Computed values

N-decorated V_O near the interface of SiO2 on the polar faces of 4H-polytype SiC, 0.7 Å inside the amorphous SiO2 layer from interface 2, which it forms with the C face ((000-1)) of 4H-SiC by r2SCAN (remark: one site in one model; not checked against measurements) -> detachment energy of nitrogen as a free atom, with the charge state staying at +1 5.79 eV, detachment energy of nitrogen as a free atom, with the charge state staying at 0 4.50 eV, detachment energy of nitrogen as a free atom, with the charge state staying at -1 6.21 eV, binding energy with respect to free atomic nitrogen (positive when bound) for E_F at the valence band edge of 4H-SiC 4.87 eV, binding energy relative to an isolated N atom with the Fermi level at midgap of 4H-SiC (positive = bound) 4.50 eV, E_b vs. free N atom (E_F = E_c of 4H-SiC, > 0 if bound) 5.43 eV